Calculated properties

* Pt6AgIn [P4/mmm, #123]: r²SCAN+SOC density of states within about 0.4 eV of the Fermi level 0.782 states/eV per atom
* CaPtAuAl2 [P4/nmm, #129], neutral N at an interstitial site, 30 atoms per supercell: DFT-PBEsol density of states within about 0.4 eV of the Fermi level 0.445 states/eV per atom
* AgCu2 [I4/mmm, #139]: WC density of states within about 0.4 eV of the Fermi level 0.300 states/eV per atom
* MgLa4Zn [P4/mmm, #123]: DFT (LDA) density of states within about 0.4 eV of the Fermi level 1.293 states/eV per atom